## H at the Σ11 (113)[1-10] symmetric tilt grain boundary of fcc Au, 1 solute atom per 0.71 nm²
DFT (r2SCAN) results
remark: not checked against measurements
segregation energy of the interstitial solute to the free surface, referenced to an interstitial site in bulk Au, most favourable site on either fracture surface (negative favours segregation): -0.94 eV